Computed values

1. amorphous SiO2 with 4.1 F per nm², ligand transfer F* + HI → I* + HF, which hands I to a top Si atom (originally bonded to 3 O and 1 F), 1.45 nm² cell: RPBE//r2SCAN+rVV10 (remark: not checked against measurements; one patch of a glass that a learned potential made; the surface is metastable, as it has a lower form) adsorption energy before reaction (negative if bound) 0.42 eV, reaction energy (from the separated reactants to the separated products) 0.73 eV, reaction energy (from the separated reactants to the adsorbed products, before desorption) 0.75 eV, desorption energy of the gaseous product -0.02 eV
2. a-In–Ga–Zn–O with cation ratio In:Ga:Zn = 1:1:4, O atom (bonded to 4 Zn; 3.11 Å from the defect) at interstitial H (charge -1; as a hydroxyl; nearest metals Zn at 2.3 Å, Zn at 2.5 Å, Zn at 2.5 Å, Zn at 2.6 Å and Zn at 2.9 Å): HSE06 on r2SCAN geometries (remark: such values missed their lab check; a learned potential made the glass; metals trap two of the electrons, and in HSE06 such forms are almost never as stable as charge +1; includes a lasting rearrangement of the glass) quadrupole coupling C_Q of ¹⁷O -1.98 MHz
3. the product complex of the gas-phase protolysis Rh(cod)Cp + HBr → Rh(cod)Br + CpH, singlet; cod: 1,5-cyclooctadiene: ωB97X-D3(BJ) entropy at 298 K and 1 bar relative to the separated reactants -159.3 J/(mol K), total Hirshfeld charge on the first reactant's atoms 0.33 e
4. *CH3OH → *CH3O + *H on C6H6*-precovered Mo(110), 1.7 C6H6* nm⁻², cell cross-section 1.75 nm^2: rev-vdW-DF2 (remark: this method missed its lab check on clean surfaces' barriers) activation barrier from the adsorbed reactant 0.29 eV, reverse activation barrier from the separately adsorbed products 1.84 eV